monoclinic Ba2N2Te [C2/m] was studied in HISS (remark: without LO-TO splitting), where its maximum zone-center phonon frequency (no LO-TO splitting) equals 1660 cm⁻¹.